According to hybrid DFT (HSE06), As_{Se} in ordered SnS₁.₅Se₀.₅ in Ima2, #46 (1 in every 4 substituted) (remark: doubtful: the step to a band edge, which was taken from another method's bands, may not hold here) has a theoretical occupied-unoccupied gap of 0.000 eV. According to r2SCAN+rVV10, Ta₂NbC₃ in C2/m, #12 (remark: doubtful: it includes the strain energy of another functional's geometry) has a formation energy from the elements of -0.73 eV atom⁻¹. At the DFT (PBEsol) level, the (11-20) surface of ScAlN2 in R-3m (7.6 Å film) shows an electron affinity (EA) of 3.08 eV. According to r2SCAN+D3(BJ), W₂Mo₂S₅Se₃ in Cm, #8 has a mean interlayer distance of 6.325 Å. According to DFT (r2SCAN), Ti substituting for Sc (site 2 of 2) in YSc2In2N5 in I4mm (25% Ti) (remark: doubtful: the moment doesn't fit the electron count, so bands are partly filled on this k-mesh) has a total magnetization of the cell of 0.621 μ_B and a largest atomic spin magnetic moment of 0.469 μ_B. According to MACE-MPA-0 (machine-learned potential), the (112̄0) face of CuGaOS in P3m1, #156 (film 5.2 angstroms in thickness) has an E_surf of 0.09 J/m². According to DFT (LDA), N substituting for O (site 5 of 6) in MgZnO2 in Cm (5.56% N) has a total magnetization of the cell of 1 μ_B and a largest atomic spin magnetic moment of 0.715 μ_B. At the DFT (PBE) level, the (100) face of ordered Al₀.₅Ga₀.₅N in P4̄m2, #115 (film 14.1 angstroms in thickness) shows a theoretical min. direct gap of 2.292 eV. At the PET-OMat-S (machine-learned potential) level, Ru₂Co₃AgAl₆ in P3̄m1, #164 shows a c44 of 56.64 GPa and a ν_VRH of 0.326. At the DFT (PBE) level, Va_{K}× in KAgGeF₆ in F4̄3m, #216 (36-atom supercell) (remark: doubtful) shows a total magnetization of the cell of 0.261 μ_B and a largest atomic spin magnetic moment of 0.049 μ_B. At the DFT (PBE) level, the (0001) face of Mn₃Sn in P6₃/mmc, #194 (film 6.4 angstroms in thickness) shows a work function Φ of 4.42 eV. At the RPBE level, the (112̄0) face of CoZnAsBr in R3m, #160 (film 7.0 angstroms in thickness) (remark: doubtful) shows a N(E) within ~0.2 eV of EF of 0.466 states/eV per atom. According to DFT (PBEsol), Hᵢ× in rock-salt MgO (32-atom simulation cell, O-rich chemical potentials) has a formation energy E_f of 3.68 eV. According to RPBE, a 2D sheet of GeBiSbTe₄ in Pm, #6 (1 ML) (remark: doubtful) has an E_vac − E_VBM of 4.47 eV. At the DFT (PBEsol) level, the (112̄0) face of Sr₂OS in R3̄m, #166 (film 7.9 angstroms in thickness) shows an E_vac − E_VBM of 4.24 eV. According to DFT (PBEsol), H substituting for C (site 5 of 5) in C5Si7 in P3m1 (20% H) has an a-axis lattice constant of 3.124 Å, a unit-cell parameter c of 17.73 Å, an average distance from the dopant atom to the nearest neighboring atom of 1.120 Å and a volume change per atom of 6.975 %. According to MACE-MPA-0+D3(BJ) (machine-learned potential), AlB5N6 in P31m has a formation energy from the elements of -1.22 eV atom⁻¹. According to LAK, Va_{Si}× (7-fold site) in TiNiSi₄ in R3̄m, #166 (24-atom supercell) has a N(E) within ~0.4 eV of EF of 0.390 states/eV per atom. At the RPBE level, the (112̄0) face of InY₂AlN₄ in P3m1, #156 (film 9.0 angstroms in thickness) shows a theoretical min. direct gap of 1.253 eV. At the DFT (LDA) level, Mg_{Al} (4-fold site) in Al₂NP in R3m, #160 (1 in every 14 substituted) (remark: doubtful: the moment doesn't fit the electron count, so bands are partly filled on this k-mesh) shows a total magnetization of the cell of 0.623 μ_B and a largest atomic spin magnetic moment of 0.052 μ_B. According to r2SCAN+D4, a sheet of InAlS3 in Cm (1 layer) (remark: doubtful) has an E_vac − E_VBM of 6.84 eV. At the MACE-MPA-0 (machine-learned potential) level, ScInGe₂O₇ in C2, #5 shows a Hill-averaged shear modulus GH of 50.06 GPa, a Hill Young's modulus EH of 133.6 GPa, a ν_VRH of 0.334, an aggregate compressional wave velocity VP of 6.485 km/s, a vt (polycrystal) of 3.237 km/s and a ΘD (elastic) of 457.8 K. At the PBE+D3(BJ) level, ordered InSe₀.₅S₀.₅ in P3m1, #156 shows a cell volume per atom of 27.4 Å³ per atom. According to DFT (PBEsol), B33 HfNi has a cell volume per atom of 15.6 Å³ per atom. At the DFT (PBEsol) level, LiFe₆SiGe₃ in R3m, #160 shows a cell volume per atom of 12.1 Å³ per atom. According to optB86b-vdW, Cu₂Ag₄GaSn in Amm2, #38 (remark: doubtful: it includes the strain energy of another functional's geometry) has a mixing energy relative to Cu₆GaSn and Ag₆GaSn in the P6̄m2 structure of 50.32 meV per atom. According to DFT (PBEsol), the (110) surface of NaAgCl2 in P4/mmm (5.5 Å film) has an E_surf of 0.17 J/m². According to DFT (PBE), In₃Ga₃As₄PSb in Pm, #6 has a cell volume per atom of 27.1 Å³ per atom. At the DFT (PBEsol) level, the (101̄0) face of IrCuAl₂ in P6₃mc, #186 (film 7.2 angstroms in thickness) shows a work function Φ of 4.33 eV. At the DFT (r2SCAN) level, the (100) surface of VWSi4 in Cmmm (11.2 Å film) shows a mean nearest-neighbour (NN) spacing of 2.524 Å, a slab thickness between the outermost nuclei of 9.097 Å and a shortest interatomic contact of 2.455 Å. At the MACE-MPA-0 (machine-learned potential) level, Nb_{Ta}× in ordered Ta₀.₅Nb₀.₅Ru₃ in P4/mmm, #123 (relative to the pure elements, supercell of 32 atoms) shows a formation energy E_f of 0.32 eV. According to DFT (PBEsol), the (11-20) surface of Rb2LiFeF6 in P-3m1 (9.1 Å film) has an E_vac − E_VBM of 5.72 eV.